Simulation summary

Formula	Symmetry	Method	Result
tetragonal HfMg$_{2}$Sc	No. 99	r²SCAN	average net Bader charge per Sc atom 1.09 e; average net Bader charge per Mg atom 0.25 e; average net Bader charge per Hf atom -1.59 e
MnIr5	Cm	r²SCAN	average net Bader charge per Mn atom 0.95 e; average net Bader charge per Ir atom -0.19 e
orthorhombic Al$_{5}$PtPdCa	No. 44	r²SCAN	average net Bader charge per Ca atom 1.42 e; average net Bader charge per Pd atom -3.58 e; average net Bader charge per Pt atom -4.24 e; average net Bader charge per Al atom 1.28 e
tetragonal CuIr$_{3}$Ca$_{2}$Ge$_{4}$	No. 115	r²SCAN	average net Bader charge per Ca atom 1.44 e; average net Bader charge per Ir atom -1.24 e; average net Bader charge per Cu atom 0.00 e; average net Bader charge per Ge atom 0.21 e
TbNb6Sn6	P6/mmm	r²SCAN	average net Bader charge per Tb atom 1.47 e; average net Bader charge per Nb atom 0.49 e; average net Bader charge per Sn atom -0.74 e
orthorhombic Sc$_{4}$LaSi$_{4}$	No. 19	r²SCAN	average net Bader charge per La atom 1.31 e; average net Bader charge per Sc atom 1.47 e; average net Bader charge per Si atom -1.80 e
hexagonal Al$_{12}$Ni$_{7}$La$_{2}$	No. 174	r²SCAN	average net Bader charge per La atom 1.39 e; average net Bader charge per Ni atom -2.63 e; average net Bader charge per Al atom 1.30 e
monoclinic C$_{8}$H$_{13}$Br$_{2}$NO$_{4}$	No. 4	r2SCAN+rVV10	average net Bader charge per C atom 0.28 e; average net Bader charge per H atom 0.07 e; average net Bader charge per O atom -0.81 e; average net Bader charge per N atom 0.47 e; average net Bader charge per Br atom -0.16 e
monoclinic Ga$_{2}$Au$_{4}$Ag$_{3}$	No. 12	r²SCAN	average net Bader charge per Ag atom 0.18 e; average net Bader charge per Au atom -0.46 e; average net Bader charge per Ga atom 0.65 e
tetragonal Ga$_{3}$ZnCu$_{4}$Ca$_{2}$	No. 115	r²SCAN	average net Bader charge per Ca atom 1.42 e; average net Bader charge per Cu atom -0.52 e; average net Bader charge per Zn atom -0.06 e; average net Bader charge per Ga atom -0.23 e
rhombohedral AuPd$_{2}$W	No. 166	r²SCAN	average net Bader charge per W atom 0.60 e; average net Bader charge per Pd atom -0.24 e; average net Bader charge per Au atom -0.13 e
TiPt6Cu5	Cmmm	r²SCAN	average net Bader charge per Ti atom 1.68 e; average net Bader charge per Pt atom -0.57 e; average net Bader charge per Cu atom 0.35 e